Calculations on Sn occupying a Cu site at the coincidence-site-lattice Σ5 (310)[001] symmetric tilt boundary in θ-CuAl₂ (substitutional solute on the Cu sublattice at the boundary plane, 0.91 nm²/solute) with DFT-r2SCAN (remark: not checked against measurements) yield an impurity segregation energy with respect to a substitutional lattice site in bulk CuAl₂ (negative if bound) of -0.17 eV.